Simulation summary

With r2SCAN, we obtain for orthorhombic Zn2TaN3 (Cmc2_1, #36) a flatness of the Wulff polyhedron of 1.28 and an average surface energy γ_avg of the Wulff particle of 1.541 J/m².
With r2SCAN+rVV10, we obtain for CoTaTe2 (P21/c) a flatness of the Wulff polyhedron of 4.44, a percentage of total facet area from the dominant form in the equilibrium morphology of 68 % and an average surface energy γ_avg of the Wulff particle of 0.43 J/m².
Calculations on CuCd4Se5 (I-4m2) with r2SCAN+rVV10 yield a flatness of the Wulff polyhedron of 1 and an average surface energy γ_avg of the Wulff particle of 0.503 J/m².
Calculations on wurtzite-derived Mg2PN3 with r2SCAN+rVV10 yield a flatness of the Wulff polyhedron of 1.042, an average surface energy γ_avg of the Wulff particle of 1.94 J/m² and a ΔE_f (5 nm particle) of -1.002 eV atom⁻¹.
With r2SCAN+rVV10, we obtain for orthorhombic In5As3Se3 (Pmm2, #25) a flatness of the Wulff polyhedron of 1.
Calculations on CuPt-ordered GaAlAs2 (R3m, #160) with r2SCAN+rVV10 yield a flatness of the Wulff polyhedron of 1 and an average surface energy γ_avg of the Wulff particle of 0.93 J/m².
With r2SCAN+rVV10, we obtain for ferroelectric orthorhombic zirconia a flatness of the Wulff polyhedron of 1.119.